Crystal; Case; Method; Remark; Etch product desorption energy [eV]
chlorinated monoclinic HfO2(-111) surface at a Cl coverage of 9.2 nm⁻²; reaction HfI4* → Hf vacancy + HfI4(g) at a top Hf atom (originally bonded to 4 O and 3 Cl), surface area of 1.31 nm² per cell; RPBE//r2SCAN+rVV10; "not checked against measurements; includes the strain of a crowded layer; may include a rearrangement of the surface"; -0.20
fluorinated α-Al2O3(0001), with 10.2 F per nm²; reaction Al* + 3 F* → Al vacancy + AlF3(g) at a top Al atom (originally bonded to 3 F and 3 O), in a rebuilt form of the surface, 1.37 nm² cell; ωB97M-V//r2SCAN+rVV10; "not checked against measurements; the starting site has a lower form; the surface has many rebuilt forms, and lower ones may exist"; 4.58
α-AlF3(11-20); reaction Al(PMe3)* + 3 F* → Al vacancy + AlF3(PMe3)(g) at a top Al atom (originally bonded to 5 F), 1.39 nm² cell; HSE06-D3(BJ)//r2SCAN+rVV10; not checked against measurements; 4.03